LaBS$_3$ in C2/m by r²SCAN -> cell length a 10.35 angstrom, lattice constant b 8.309 angstrom, unit-cell parameter c 4.575 angstrom, D$_{calc}$ 4.152 g/cm^3, average distance from each atom to its closest neighbor 2.124 angstrom, conventional unit cell angle β 91.94 deg
Pt$_3$Ag$_5$ in R-3m by r²SCAN -> cell length a 5.644 angstrom, unit-cell parameter c 14.17 angstrom, D$_{calc}$ 14.33 g/cm^3, average distance from each atom to its closest neighbor 2.822 angstrom
3R-MoSe$_2$, uniaxial strain ∥ [11-20]: -1% by HSE06+D3 -> cell length a 3.263 angstrom, unit-cell parameter c 19.66 angstrom, D$_{calc}$ 7.021 g/cm^3, average distance from each atom to its closest neighbor 2.500 angstrom, shortest bond length from Se to its first coordination sphere 2.500 angstrom, distance from Se to its farthest first-shell neighbor 2.509 angstrom [expt.: unstrained MoSe2 (3R, R3m): a = 3.292, c = 19.392 Å; unstrained MoSe2 (P63/mmc): density = 6.9 g/cm³]
MnFeAl4 in P4/mmm by PBEsol -> cell length a 2.990 angstrom, unit-cell parameter c 8.542 angstrom, D$_{calc}$ 4.755 g/cm^3, average distance from each atom to its closest neighbor 2.486 angstrom, average bond length from Fe to its 8 closest atoms 2.476 angstrom
Hf$_2$ZrSeTe$_5$ in P3m1, external pressure of 8 GPa by r2SCAN+D3(BJ) -> cell length a 3.748 angstrom, unit-cell parameter c 18.55 angstrom, D$_{calc}$ 8.571 g/cm^3, average distance from each atom to its closest neighbor 2.777 angstrom, shortest bond length from Se to its first coordination sphere 2.626 angstrom, distance from Se to its farthest first-shell neighbor 2.626 angstrom
CaCu$_2$Al in R-3m by r²SCAN -> cell length a 4.223 angstrom, unit-cell parameter c 14.96 angstrom, D$_{calc}$ 4.186 g/cm^3, average distance from each atom to its closest neighbor 2.562 angstrom
SmYO$_2$Br$_2$ in Imma by rVV10 -> cell length a 5.537 angstrom, lattice constant b 5.564 angstrom, unit-cell parameter c 16.21 angstrom, D$_{calc}$ 5.732 g/cm^3, average distance from each atom to its closest neighbor 2.576 angstrom, shortest bond length from Sm to its first coordination sphere 2.322 angstrom
Cd$_3$In$_2$GaP$_3$Se$_3$ in Cm, external pressure of 3 GPa by HSE06 -> cell length a 7.096 angstrom, lattice constant b 12.30 angstrom, unit-cell parameter c 7.268 angstrom, D$_{calc}$ 5.351 g/cm^3, average distance from each atom to its closest neighbor 2.472 angstrom, shortest bond length from Cd to its first coordination sphere 2.502 angstrom
HfZrCrMo$_3$ in R3m by r²SCAN -> cell length a 5.314 angstrom, unit-cell parameter c 12.72 angstrom, D$_{calc}$ 9.762 g/cm^3, average distance from each atom to its closest neighbor 2.762 angstrom
HfNi$_5$ in Cmmm, (100) plane strained biaxially by +3% by r²SCAN -> cell length a 3.514 angstrom, lattice constant b 11.03 angstrom, unit-cell parameter c 3.763 angstrom, D$_{calc}$ 10.75 g/cm^3, average distance from each atom to its closest neighbor 2.486 angstrom, shortest bond length from Hf to its first coordination sphere 2.574 angstrom
Ti$_2$PdSi$_2$ in Immm by r²SCAN -> cell length a 3.760 angstrom, lattice constant b 5.235 angstrom, unit-cell parameter c 7.579 angstrom, D$_{calc}$ 5.750 g/cm^3, average distance from each atom to its closest neighbor 2.466 angstrom
Bi$_4$Se$_3$O$_4$ in Amm2 by r²SCAN -> cell length a 8.379 angstrom, lattice constant b 3.923 angstrom, unit-cell parameter c 13.28 angstrom, D$_{calc}$ 8.649 g/cm^3, average distance from each atom to its closest neighbor 2.410 angstrom